formula; symmetry; case; method; remark; calculated band gap [eV]; measured
V2Pt3S4Se6; P3m1; -1.5% biaxial strain in the (0001) plane; HSE06+D3(BJ); -; 0.00; -
LaRu2In2B; P4/mmm, no. 123; -; BEEF-vdW; -; 0.00; -
BeCaO2; I-42d, no. 122; +0.5% biaxial strain in the (001) plane; r2SCAN meta-GGA; -; 5.36; -
Pd3Cd; Pm-3m, no. 221; on the lattice of Pd3In; WC; -; 0.00; -
plutonium diselenide; P4/nmm, no. 129; -; optB86b-vdW; -; 0.00; -
HfTiS2Se2; P-3m1, no. 164; -0.5% biaxial strain in the (0001) plane; DFT-LDA; -; 0.00; -
Ni2AuSn; F-43m, no. 216; -; DFT (PBEsol); -; 0.00; -
PdS2F6; P-1, no. 2; -; rev-vdW-DF2; -; 1.88; -
Ge2MnTe4; R-3m; +1% biaxial strain in the (0001) plane; PBEsol+DMFT; -; 0.00; -
Ta4Pt5Pd; P4/mmm, no. 123; -; PBEsol+DMFT; -; 0.00; -
ZnBi2S4; P-3m1, no. 164; -; B1WC; -; 1.10; -
AgAlSnSe4; I-4, no. 82; -; HSE03; -; 1.98; AgAlSnSe4 (tetragonal): band gap 1.85 eV
VBBiO; P4/nmm; -; PBEsol+DMFT; -; 0.00; -
TiCr5In2; P-4m2, no. 115; -; HSE06 hybrid DFT; -; 0.00; -
Sn2SiSe3S; Cm, no. 8; Cm order with 39% unlike pairs; HSE06 hybrid DFT; doubtful: it relaxed to a cell whose proportions differ from the given one's by over 8%; 1.42; -
CuSiP2; I-42d, no. 122; -3.6% uniaxial strain along [100], other dimensions held; r2SCAN meta-GGA; -; 0.00; -
Pb3FeNb2O9; P-3m1; -; AM05; -; 0.00; -
H2CdF4; C2/m; on the lattice of H2HgF4; SCAN0; -; 7.34; -
sodium zinc arsenate; I-4, no. 82; -; r2SCAN meta-GGA; -; 3.60; -
1T-tantalum disulphide; -; -2.25% uniaxial strain along [11-20]; rev-vdW-DF2; -; 0.00; -
Cs2BaTe2; Ibam; on the lattice of Cs2PbTe2; DFT (PBEsol); -; 2.06; -
Ag2Tl; Cmcm, no. 63; -; HSE06 hybrid DFT; -; 0.00; -
CoRu2Fe; P4/mmm, no. 123; -; DFT (PBEsol); -; 0.00; -
HfPd2In; P4/mmm, no. 123; -; HSEsol; -; 0.00; HfPd2In (Heusler, Fm-3m): band gap 0 eV (a metal, no gap)
Ba4CaTe5; R-3m, no. 166; -1.5% biaxial strain in the (0001) plane; vdW-DF; -; 2.02; -
WCoNi6; P4/mmm; -; HSEsol; -; 0.00; -
NaMgBiI6; P312, no. 149; -; DD-r2SCANH; -; 3.95; -
Fe2Co3Ga; C2/m, no. 12; -; HSE06 hybrid DFT; -; 0.00; -
Bi3O4Br; P4/mmm; -; DD-RSH-CAM; -; 2.47; -
NbW3S3Se5; P3m1, no. 156; -; r2SCAN+rVV10; -; 0.00; -
CrPt3Te8; C2/m, no. 12; -; HSE12s; -; 0.00; -
Ni3In2Bi; P6/mmm, no. 191; +2.25% biaxial strain in the (0001) plane; OFR2; -; 0.00; -